DFT results

Formula, Symmetry, Method, Cell volume per atom [Å3/atom]
Ga2SrP2, R-3m, rev-vdW-DF2, 22.5